{"compound": "zinc-blende AlP", "space_group": "F-43m", "method": "DFT-r2SCAN", "ρ_calc [g/cm3]": 2.34, "formation energy with respect to competing phases [meV per atom]": -587, "cohesive energy of the solid [eV atom⁻¹]": 4.23, "experimental value": "density 2.4 g/cm³ (cubic, 300 K), cohesive energy 198 kcal/mol, or 4.293 eV per atom"}
{"compound": "Ta₃Ru₈Al₃Sn₂", "space_group": "Pm3̄m, cubic", "method": "r2SCAN+rVV10", "volume [Å³ per atom]": 14.8}
{"compound": "ε1-copper germanide", "space_group": "Pmmn, orthorhombic", "method": "revTPSS", "ρ_calc [g/cm3]": 9.02, "total density of states (TDOS) at E_F [per eV per atom]": 0.27}
{"compound": "BaCu₃Si", "space_group": "Pmma, orthorhombic", "method": "DFT-r2SCAN", "formation energy from the elements [eV atom⁻¹]": -0.14}
{"compound": "SrPd2Bi2", "space_group": "I4/mmm", "system": "(105) surface", "method": "DFT-PBEsol", "remark": "perhaps lowered by a distortion", "γ_surf [J/m²]": 0.45}
{"compound": "Y2Sc2O4(OH)2Se", "space_group": "P63/mmc", "method": "vdW-DF-cx", "formation energy from the elements [eV atom⁻¹]": -2.85}
{"compound": "Li2Mg22N7F25", "space_group": "Pmm2", "method": "derived from HSE06, and from the study of self-trapping (r2SCAN+rVV10, with the carrier's self-interaction removed)", "theoretical band gap E_g less the depth of the STH state [eV]": 2.11}
{"compound": "ScMn6Sn7", "space_group": "R3m", "method": "DFT-r2SCAN", "formation energy from the elements [eV atom⁻¹]": -0.06}
{"compound": "bismuth trifluoride (BiF₃)", "space_group": "Pnma, orthorhombic", "method": "DFT-r2SCAN", "net magnetic moment μ [μB/atom]": 0.00}
{"compound": "NaCu₂O₄(101̄) surface", "space_group": "P2/c, monoclinic", "system": "slab: large", "method": "DFT-r2SCAN", "ΔE_F* (r2SCAN) [eV]": 1.86}
{"compound": "Lu5Sc5Ir8Si20", "space_group": "Amm2", "method": "DFT-r2SCAN", "formation energy from the elements [eV atom⁻¹]": -0.89}
{"compound": "Hf₅N₆(0001) surface", "space_group": "P3̄m1, trigonal", "method": "PET-MAD, on structures that it relaxed and DFT didn't", "remark": "on (0001), with the saddle 0.21 eV below the gas", "activation energy for dissociative chemisorption of H₂O(g) (ML potential energies and geometries) [eV]": 0.00}